DFT results

PBE0-D3(BJ)//ωB97X-D3(BJ) gives the encounter complex for gas-phase conversion of In(C₂H₅)(CH₃)₂ and Zn(C₂H₅)₂ into In(C₂H₅)₂(CH₃) and Zn(C₂H₅)(CH₃) by ligand exchange (calculated as a singlet) (remark: not checked against measurements) a ΔH(298 K) relative to separated reactants of -26.6 kJ mol⁻¹.
hybrid DFT (HSE06) gives a Hf atom (bonded to 6 O at 2.06 to 2.23 Å; 1.9 Å from the defect's centre; 1.5 Å into the monoclinic HfO2 from the interface) at an O vacancy (charge +1; spin moment 1 μB; 0.7 Å into the monoclinic HfO2 from the interface) in a stack of (001)-oriented monoclinic HfO₂ on amorphous SiO₂ (remark: one small model of the interface) an IAO-derived net atomic charge q(Hf) in the ground state of 1.42 e.
hybrid DFT (HSE06) predicts that Co on B's site in BN (space group F-43m) (charge +1, spin 1/2, about Cs symmetry, nucleus: Co with 4 N at 1.74 to 1.75 Å, part of the defect and with the most spin) (remark: transition-metal guests' couplings missed their lab check; the orbital term is left out, and may be large) has a cobalt-59 hyperfine interaction tensor eigenvalue closest to zero of 0.95 MHz, a ⁵⁹Co HFC principal value A_ii of intermediate magnitude of 138 MHz, a largest-magnitude principal value of the ⁵⁹Co hyperfine tensor of -351 MHz and a core-polarization contribution to the isotropic hyperfine coupling of ⁵⁹Co of -187 MHz.
DFT-PBEsol predicts that an ordered alloy formed by replacing 1 out of every 16 Mo atoms with Sn in molybdenum (space group Im-3m, No. 229) (Mo₁₅Sn (Pm-3m), neutral cell, [100] uniaxial tension with lateral and shear stresses relaxed) has a true stress at 15% tensile strain of 22.3 GPa.